Simulation summary

| formula | system | method | remark | impurity segregation energy with respect to a substitutional lattice site in bulk CuAl2 (negative if bound) [eV] |
|---|---|---|---|---|
| Mg substituting on the Cu site at the (211) twin interface in the θ phase CuAl2 | replacing Cu at the most open boundary site, coverage of one solute atom per 0.74 nm² | r2SCAN | not checked against measurements; the solute has traded sites with a host atom; the solute relaxes over 1 Å off that site | -0.88 |